Computed values

Crystal	Space group	Case	Theory	Remark	Result
trigonal CoRh2(10-10) surface	P-3m1	9.1 Å thin film	r2SCAN+rVV10	-	DOS within ~0.2 eV of E_F 1.249 states/eV per atom; spin polarization near the Fermi level -18.25 %; maximum site-projected spin moment 2.217 μB
tetragonal BaScSi	P4/nmm	-	DFT (r2SCAN)	-	DOS within ~0.2 eV of E_F 0.953 states/eV per atom
cubic TeTi3(111) surface	Pm-3m	14.1 Å thin film	r2SCAN+SOC	-	DOS within ~0.2 eV of E_F 1.142 states/eV per atom
BaGa	I4/mmm	-	hybrid DFT (HSE06)	-	DOS within ~0.2 eV of E_F 0.740 states/eV per atom
rhombohedral Au6CuSn12(11-20) surface	R-3	12.1 Å thin film	r2SCAN+rVV10	-	DOS within ~0.2 eV of E_F 0.435 states/eV per atom
TaW2Mo	Imm2	(010) surface, 9.0 Å film	optB86b-vdW	doubtful	DOS within ~0.2 eV of E_F 0.666 states/eV per atom
ScHfZn2	-	(110) film, about 9 Å thick	BEEF-vdW	-	DOS within ~0.2 eV of E_F 0.997 states/eV per atom
rhombohedral CoCu4(10-11) surface	R-3m	8.6 Å thin film	DFT (r2SCAN)	-	DOS within ~0.2 eV of E_F 0.409 states/eV per atom; spin polarization near the Fermi level -28.13 %; maximum site-projected spin moment 1.969 μB
hexagonal Ag2LaMg(10-10) surface	P63/mmc	4.2 Å thin film	TM	-	DOS within ~0.2 eV of E_F 0.933 states/eV per atom
tetragonal IrSrTa	P4/nmm	-	hybrid DFT (HSE06)	-	DOS within ~0.2 eV of E_F 0.503 states/eV per atom
monoclinic PtTe5(100) surface	P2/m	15.3 Å thin film	hybrid DFT (HSE06)	doubtful	DOS within ~0.2 eV of E_F 0.384 states/eV per atom
orthorhombic SSc3Se2(100) surface	Immm	9.4 Å thin film	r2SCAN+SOC	-	DOS within ~0.2 eV of E_F 0.660 states/eV per atom